Computed values

cyclo[CCCH₂CHCCCHCH₂](ads) → CCHCH₂CCCH₂CHC(ads) on Rh(211) by harmonic transition-state theory on rev-vdW-DF2 (remark: this method missed its lab check on barriers) → log10 of the forward rate constant in s⁻¹ (200 °C) 4.0, log10 of the forward rate constant in s⁻¹ (300 °C) 5.6, log10 of the forward rate constant in s⁻¹ (400 °C) 6.8, log10 of the backward rate constant in s⁻¹ (300 °C) 1.3
CN(ads) → C(ads) + N(ads) on NiSi(111) with Ni/Si termination by harmonic transition-state theory on r2SCAN+rVV10//rev-vdW-DF2 (remark: the same calculation in rev-vdW-DF2 missed its lab check on barriers) → log10 of the forward rate constant in s⁻¹ (200 °C) -2.4, log10 of the forward rate constant in s⁻¹ (300 °C) 0.0, log10 of the forward rate constant in s⁻¹ (400 °C) 1.6